{"formula": "AgInOS", "sg": "P21/c", "xc": "HSE03", "theoretical bandgap [eV]": 0.94}
{"formula": "GaCo₄", "sg": "I4/m, no. 87", "case": "ε_biax = -3.6% in the (001) plane", "xc": "HSE06 hybrid DFT", "theoretical bandgap [eV]": 0.00}
{"formula": "SnSc₂PtO₆", "sg": "R3, no. 146", "xc": "DFT (PBEsol)", "theoretical bandgap [eV]": 0.00}
{"formula": "Bi₂Sb₂STe₅", "sg": "P2/m, no. 10", "case": "+1.5% (001) biaxial strain, out-of-plane dimension fixed", "xc": "B1WC", "theoretical bandgap [eV]": 0.63}
{"formula": "Cd2Pb3O8", "sg": "C2/m", "xc": "HSE06 hybrid DFT", "theoretical bandgap [eV]": 1.43}
{"formula": "GaRu₃Ge₂", "sg": "P6/mmm, no. 191", "xc": "DFT (PBEsol)", "theoretical bandgap [eV]": 0.00}
{"formula": "PtHf₃S₂Se₆", "sg": "P2/m, no. 10", "case": "uniaxial ε_[010] = +1%, ε⊥ = 0", "xc": "r²SCAN+D3(BJ)", "theoretical bandgap [eV]": 0.48}
{"formula": "GaYSe₃", "sg": "Pnma, no. 62", "xc": "TPSS", "theoretical bandgap [eV]": 0.81}
{"formula": "NiCeSi", "sg": "P6₃/mmc, no. 194", "xc": "r2SCAN meta-GGA", "theoretical bandgap [eV]": 0.00}
{"formula": "Bi₂FeCoO₈", "sg": "Cmmm, no. 65", "case": "ε_biax = +0.75% in the (100) plane", "xc": "HSE06 hybrid DFT", "theoretical bandgap [eV]": 0.00}
{"formula": "TaCrMg₂N₄", "sg": "P2/m, no. 10", "xc": "PBEsol+DMFT", "theoretical bandgap [eV]": 0.78}
{"formula": "Ba3Lu2O6", "sg": "I4/mmm", "xc": "vdW-DF2", "theoretical bandgap [eV]": 2.52}
{"formula": "dimorphite (As4S3)", "sg": "Pnma", "xc": "HSE06+D3", "remark": "doubtful: the cell may not be fully relaxed", "theoretical bandgap [eV]": 2.97}
{"formula": "La₄As₂SSe₂", "sg": "C2/m, no. 12", "case": "-1% strain applied along the [010] axis", "xc": "HSE06 hybrid DFT", "theoretical bandgap [eV]": 0.00}
{"formula": "WMoZrO₈", "sg": "Cm, no. 8", "xc": "GW (G0W0 from PBE)", "theoretical bandgap [eV]": 4.47}
{"formula": "BaGe₄O₉", "sg": "P321, no. 150", "case": "+1.6% (112̄0) biaxial strain, out-of-plane dimension fixed", "xc": "SG4", "theoretical bandgap [eV]": 3.18}